First-principles data

Q: What does r²SCAN give for the point defect V_Ge[0] in GeNaO5Ta (space group C2/c, no. 15) (Ge-rich chemical potentials)?
A: The defect formation enthalpy ΔH_f is 9.07 eV.

Q: What does r2SCAN+rVV10 give for the point defect V_W[0] in MoS4W (space group P-6m2, no. 187) (W-rich chemical potentials)?
A: The defect formation enthalpy ΔH_f is 6.75 eV.

Q: What does r2SCAN+U give for the point defect V_Ti[0] in perovskite GdO3Ti (Ti-rich chemical potentials)?
A: The defect formation enthalpy ΔH_f is 2.70 eV.

Q: What does r²SCAN give for the point defect V_S[0] in Pd4S (space group P-42_1c, no. 114) (S-rich chemical potentials)?
A: The defect formation enthalpy ΔH_f is 2.61 eV.

Q: What does r²SCAN give for the point defect V_O[0] in O10Si3SrY2 (space group P2_1/m, no. 11) (4f site (0.45, 0.14, 0.18), under O-rich conditions)?
A: The defect formation enthalpy ΔH_f is 5.95 eV.

Q: What does r2SCAN+rVV10 give for a neutral Tl vacancy in TlBiTe2 (space group R-3m) (Tl-rich)?
A: The defect formation enthalpy ΔH_f is 1.03 eV.

Task: estimate the r²SCAN result for the point defect V_Ag[0] in AgCa2Cu2 (space group C2/c, no. 15) (Ag-rich chemical potentials) (remark: ends as Cu on Ag's site beside a vacancy of Cu).
Answer: defect formation enthalpy ΔH_f 0.86 eV

Task: estimate the r²SCAN result for a neutral Au vacancy in Au3In (space group Pmmn) (site 4e at 0.25 0.0 0.67, Au-rich).
Answer: defect formation enthalpy ΔH_f 0.19 eV

Q: What does r²SCAN give for the point defect V_Al[0] in Al6Ru (space group Cmcm, no. 63) (Wyckoff site 8f, x = 0, y = 0.36, z = 0.1, Al-rich chemical potential)?
A: The defect formation enthalpy ΔH_f is 0.39 eV.

Q: What does r²SCAN give for the point defect Vac_Rh[0] in Rh2SnV (space group I4/mmm, no. 139) (Rh-rich chemical potentials)?
A: The defect formation enthalpy ΔH_f is 1.80 eV.

Task: estimate the r²SCAN result for the point defect V_Co[0] in CoNb3S6 (space group P6_322, no. 182) (Co-rich chemical potentials).
Answer: defect formation enthalpy ΔH_f 1.09 eV

Task: estimate the r2SCAN+rVV10 result for the point defect V_Mg[0] in HgMgSe2 (space group P3m1, no. 156) (Mg-rich chemical potentials).
Answer: defect formation enthalpy ΔH_f 4.77 eV